Calculated properties

CaPtSn2Si (#107) by HSE06 => lowest zone-center optical phonon frequency (negative if imaginary) 81.72 cm⁻¹